PBEsol on HSE06 geometries predicts that Co substituting for Al in wurtzite aluminium nitride (q = +1, S = 5/2, approximately C_3v symmetry) has a net spin on all the Al atoms of 0.23 electrons, a net spin on all the Co atoms of 2.91 electrons and a net spin on all the N atoms of 1.85 electrons. DD-PBE0 on HSE06 geometries gives Ge substituting for Al adjacent to C substituting for Al in alpha-aluminium oxide [R-3c, rhombohedral] (q = +1, S = 1/2, approximately C3 symmetry) a net spin on all the Al atoms of 0.05 electrons, a net spin on all the C atoms of 0.69 electrons, a net spin on all the Ge atoms of 0.00 electrons and a net spin on all the O atoms of 0.27 electrons.